DFT results

At the DFT-PBEsol level, the (11-20) surface of wurtzite AlSb (space group P63mc) (10.9 Å film) shows a surface energy of 0.57 J/m². At the MACE-MPA-0 (machine-learned potential) level, CNZr2 (11-20) (space group R-3m) (film 9.8 angstroms in thickness) shows a surface energy of 2.81 J/m². According to DFT-PBE, Cl6Cs2Ir (111) (space group Fm-3m) (film 17.5 angstroms in thickness) (remark: doubtful: it includes the strain energy of another functional's geometry) has a surface energy of 0.08 J/m². At the DFT-PBE level, cubic SeZn (110) (film 6.1 angstroms in thickness) shows a surface energy of 0.34 J/m². Experimentally, the (110) surface of SeZn (F-43m) has a surface energy of 0.6 J/m² ((110) face, fracture energy, fracture experiments). At the MACE-MPA-0+D3(BJ) (machine-learned potential) level, rocksalt HRb (110) (film 16.8 angstroms in thickness) shows a surface energy of 0.39 J/m². At the DFT-PBEsol level, the (111) surface of AuIn2 (space group Fm-3m) (3.8 Å film) shows a surface energy of 0.62 J/m². At the PET-OMat-S (machine-learned potential) level, Sb2SrZn2 (10-11) (space group P-3m1) (film 6.9 angstroms in thickness) shows a surface energy of 0.45 J/m². According to DFT-PBE, Al2CHf6N (110) (space group C2/m) (film 12.7 angstroms in thickness) (remark: doubtful: it includes the strain energy of another functional's geometry) has a surface energy of 2.29 J/m². At the PET-MAD-S 1.6 (machine-learned potential) level, Ti3Zr (0001) (space group P6_3/mmc) (film 4.7 angstroms in thickness) shows a surface energy of 1.87 J/m². According to PET-OMAD-S (machine-learned potential), AlN2Sc (110) (space group P4/mmm) (film 6.5 angstroms in thickness) has a surface energy of 1.19 J/m². At the RPBE level, Al2GaN3 (100) (space group Cmc2_1) (film 14.1 angstroms in thickness) (remark: doubtful: it includes the strain energy of another functional's geometry) shows a surface energy of 2.27 J/m². At the r2SCAN+rVV10 level, the (11-20) surface of GaAlSb2 (space group P3m1) (6.6 Å film) (remark: doubtful: it includes the strain energy of another functional's geometry) shows a surface energy of 0.67 J/m².